Computed values

BaV2CoO8 in P-3, (10-10) surface plane, thickness t = 8.9 Å by SevenNet-0 (machine-learned potential) => E_surf 0.39 J/m2
hcp nickel in P6_3/mmc, (11-20) surface plane, thickness t = 6.1 Å by LDA (remark: doubtful: it includes the strain energy of another functional's geometry) => E_surf 2.86 J/m2 [experiment: Ni (Fm-3m): mean surface energy = 2.385 J/m² (high temperature, printed temperature unit doubtful)]
IrIn2 in I4/mcm, (100) surface plane, thickness t = 12.8 Å by PET-MAD-S 1.6 (machine-learned potential) => E_surf 1.15 J/m2
Nb2Rh in I4/mcm, (101) surface plane, thickness t = 6.0 Å by r2SCAN+SOC (remark: doubtful: it includes the strain energy of another functional's geometry) => E_surf 2.46 J/m2
TiAu4 in I4/m, (101) surface plane, thickness t = 6.7 Å by HSE (remark: doubtful: it includes the strain energy of another functional's geometry) => E_surf 1.55 J/m2
RbAgS3 in C2/c, (001) surface plane, thickness t = 14.0 Å by r2SCAN+SOC (remark: doubtful: it includes the strain energy of another functional's geometry) => E_surf 0.14 J/m2
PbSe in P63/mmc, (10-10) surface, 7.3 Å film by LDA (remark: doubtful: it includes the strain energy of another functional's geometry) => E_surf 0.37 J/m2
Cs4CaF5 in I4/m, (001) surface plane, thickness t = 4.5 Å by GGA-PBEsol => E_surf 0.17 J/m2
SrMgAg2In2 in P-3m1, (10-10) surface plane, thickness t = 12.3 Å by r²SCAN => E_surf 0.94 J/m2
MgCuZn2Se4 in I-42m, (100) surface plane, thickness t = 8.4 Å by r²SCAN => E_surf 0.91 J/m2
Ti2Au2C in R-3m, (10-11) surface plane, thickness t = 10.5 Å by HISS (remark: doubtful: it includes the strain energy of another functional's geometry) => E_surf 1.70 J/m2
AuBi2Sb in R-3m, (10-10) surface plane, thickness t = 5.0 Å by PET-OMAD-S (machine-learned potential) => E_surf 0.32 J/m2
In2Sn7 in P-31m, (10-10) surface plane, thickness t = 19.7 Å by r²SCAN (remark: doubtful: this method may have relaxed the cell to another structure than the given one) => E_surf 0.28 J/m2
MnNiSn in P6_3/mmc, (11-20) surface plane, thickness t = 4.3 Å by HSE (remark: doubtful: it includes the strain energy of another functional's geometry) => E_surf 0.94 J/m2
ScHfAu4 in C2/m, (010) surface plane, thickness t = 5.3 Å by optB88-vdW (remark: doubtful: it includes the strain energy of another functional's geometry) => E_surf 1.97 J/m2
Ba2OHI in C2/m, (100) surface plane, thickness t = 6.1 Å by r2SCAN+D3(BJ)-ATM => E_surf 0.40 J/m2
scheelite-type CsTcO4 in I41/a, (100) surface, 9.0 Å film by SOGGA (remark: doubtful: it includes the strain energy of another functional's geometry) => E_surf 0.19 J/m2
W2MoN3 in P-6m2, (11-20) surface plane, thickness t = 4.3 Å by PET-MAD-S 1.6 (machine-learned potential) => E_surf 2.31 J/m2
AuInSn2 in R3m, (11-20) surface plane, thickness t = 6.5 Å by LDA => E_surf 0.59 J/m2
Nb2W8Mo in C2/m, (001) surface plane, thickness t = 20.5 Å by GGA-PBEsol => E_surf 3.82 J/m2
Ag4CuIn in P4/mmm, (110) surface plane, thickness t = 8.4 Å by optPBE-vdW (remark: doubtful: it includes the strain energy of another functional's geometry) => E_surf 0.81 J/m2
IrCu3 in P6_3/mmc, (10-10) surface plane, thickness t = 9.0 Å by HSE (remark: doubtful: it includes the strain energy of another functional's geometry) => E_surf 1.11 J/m2
WMoAl2 in P4mm, (110) surface, 4.6 Å film by HSE (remark: doubtful: it includes the strain energy of another functional's geometry) => E_surf 1.92 J/m2
Cs2SiH2F4 in C2/m, (010) surface, 11.8 Å film by optB88-vdW => E_surf 0.57 J/m2